Calculations on Sc2HfCu intermetallic [P4/mmm] with PBEsol yield a min. optical phonon freq. at Γ (imag. as negative) of 105.7 cm-1, a phonon-limited in-plane resistivity ρab at 300 K of 31.96 μΩ-cm, a c-axis ρe-ph at 300 K of 46.94 μΩ-cm, an EPC constant λ of 0.443 and a mean free path le of conduction electrons at 300 K of 3.451 nm.

With HISS, we obtain for potassium indium selenide (KInSe) [Cmcm] a calculated minimum direct band gap of 0.762 eV and a hole conductivity effective mass (directional harmonic mean) of 0.133 m₀.

Calculations on trirutile-type MgBi2O6 ((001) in-plane biaxial strain of -1%) with PET-OMat-S (machine-learned potential) yield an energy relative to the unstrained structure of 1.550 meV atom⁻¹ and a mean in-plane stress (negative in compression) of -1.882 GPa.

Calculations on Bi2STeF2 [P3m1] with PET-MAD-S 1.6+D3(BJ) (machine-learned potential) yield an isotropic shear modulus μ (Hill approximation) of 11.83 GPa, a VRH-averaged elastic modulus E of 32.06 GPa, an elastic stiffness constant C11 of 91.62 GPa, an elastic stiffness constant C12 of 37.11 GPa, an elastic stiffness constant C13 of 23.54 GPa and an elastic stiffness constant C33 of 32.37 GPa.

With r²SCAN, we obtain for PtCu [P4/nmm] (on the lattice of PtAu) (remark: doubtful) an intraband plasma frequency ωp (E ∥ c) of 4.356 eV.

Calculations on V2PdGa intermetallic [P4/mmm] with r²SCAN yield a DOS near EF (about ±0.2 eV) of 0.881 states/eV per atom, an average vF of 3.454 10⁵ m/s, a direction-averaged ωp of 5.431 eV, an in-plane Drude plasma frequency of 5.831 eV, an intraband plasma frequency ωp (E ∥ c) of 4.527 eV and a direction-averaged ρλ of 7.496 10⁻¹⁶ Ω m².

With r²SCAN, we obtain for barium indium oxide (Ba3InO) [Pm-3m] ((001) in-plane biaxial strain of +3%) a DOS near EF (about ±0.2 eV) of 0.885 states/eV per atom, a direction-averaged ωp of 2.873 eV, an in-plane Drude plasma frequency of 2.794 eV, an intraband plasma frequency ωp (E ∥ c) of 3.024 eV, a direction-averaged ρλ of 20.93 10⁻¹⁶ Ω m² and an in-plane ρλ product of 22.34 10⁻¹⁶ Ω m².

With PET-MAD-S 1.6 (machine-learned potential), we obtain for Cs2PbCl3I [I4mm] an E_f of -1.83 eV atom⁻¹.

With PBEsol, we obtain for MnAg2 intermetallic [P4/nmm] (remark: not the ground state) an E_f of 0.23 eV atom⁻¹.

Calculations on cadmium mercury zinc sulfide (CdHgZn2S4) [P-42m] with WC (remark: doubtful: it includes the strain energy of another functional's geometry) yield an E_f of -0.58 eV atom⁻¹.

With PBEsol, we obtain for Ga6P2As3Sb [P-4m2] a volume per atom of 22.7 Å3/atom.

Calculations on tungsten germanide (WGe2) [I4/mmm] (+1.5% [100] uniaxial strain, lateral dimensions fixed) with BEEF-vdW (remark: without LO-TO splitting) yield a highest Γ-point phonon frequency of 257 cm-1.